{"formula": "Ga2AlBNP3", "sg": "Pm", "xc": "PBE", "remark": "doubtful: it includes the strain energy of another functional's geometry", "ΔH_mix relative to Ga3BNP3 (Amm2) and Al3BNP3 (Amm2) [meV per atom]": 9.890}